Simulation summary

1. Sc₂AsPO₈ (space group I-4m2), -1.5% isotropic strain within the (001) plane: PET-OMat-S (machine-learned potential) volume 11 Å³ per atom
2. SnHfSr₂O₆ (space group I4/m), -2% isotropic strain within the (001) plane: MACE-MPA-0 (machine-learned potential) energy relative to the unstrained cell 9.902 meV/atom, mean in-plane stress, positive in tension -5.933 GPa
3. AlSc₂YN₄ (space group Cm), -1% isotropic strain within the (001) plane: GGA-PBEsol lattice constant a 10.41 Å, lattice constant b 3.133 Å, lattice constant c 5.606 Å, density 4.803 g/cm³, mean distance to the nearest neighbour 2.138 Å, shortest distance from Sc to its first shell of neighbours 2.155 Å
4. GeSi5C6 (space group Cm), on the lattice of PbSi5C6: GLLB-SC hole mass (harmonic mean over directions) 0.462 m_e
5. SrFCl (space group P6₃/mmc): revPBE (remark: without LO-TO splitting) top optical phonon 283 cm⁻¹
6. ordered WSe₁.₂₅S₀.₇₅ (space group Cm), -3.6% isotropic strain within the (100) plane: PBE+D3(BJ) energy relative to the unstrained cell 42.60 meV/atom, mean in-plane stress, positive in tension -10.64 GPa
7. TaSi₂CGe₂ (space group Imm2): PET-OMat-S (machine-learned potential) bulk modulus 104 GPa
8. CaHCl (space group P6₃/mmc): GGA-PBE (remark: without LO-TO splitting) top optical phonon 1036 cm⁻¹
9. ordered AlP₀.₅As₀.₅ (space group R3m): r²SCAN+D3(BJ) (remark: without LO-TO splitting) top optical phonon 455 cm⁻¹
10. ordered In₀.₅Al₀.₅Sb (space group P-4m2), -2.25% equibiaxial strain in (001), other strain components zero: GGA-PBE mean distance to the nearest neighbour 2.707 Å, shortest distance from Al to its first shell of neighbours 2.674 Å, longest distance from Al to its first shell of neighbours 2.674 Å
11. ZrTiO4 (space group I-4m2), +1% biaxial strain in the (001) plane: GGA-PBE energy relative to the unstrained cell 1.869 meV/atom, mean in-plane stress, positive in tension 2.462 GPa
12. PtTi (space group Pm-3m), cell parameters taken from HfPt: GGA-PBE mean distance to the nearest neighbour 2.888 Å, mean distance from the Ti site to its 8 nearest neighbours 2.888 Å